{"compound": "intermediate in the gas-phase exchange of ligands between WO₂Cl₂ and AlH(CH₃)₂ to give WH(O)₂Cl and Al(CH₃)₂Cl", "system": "singlet state, after bond formation but before bond cleavage", "method": "ωB97X-D3(BJ)", "Al-Cl distance (bond that the reaction forms) [Å]": 2.27, "Al-Cl Mayer bond order (bond that the reaction forms)": 0.66}
{"compound": "vapor-phase ligand metathesis of Al(C₂H₅)₃ with SiCl(CH₃)₃ giving Al(C₂H₅)₂Cl and Si(CH₂CH₃)(CH₃)₃", "method": "ωB97X-D3(BJ)", "Al-Cl distance (new bond in the first product) [Å]": 2.11, "Al-Cl Mayer bond order (new bond in the first product)": 1.14, "Hirshfeld charge on the Al in the first product [e]": 0.56, "Si-C distance (new bond in the second product) [Å]": 1.88, "Si-C Mayer bond order (new bond in the second product)": 1.07, "Hirshfeld charge on the Si in the second product [e]": 0.38}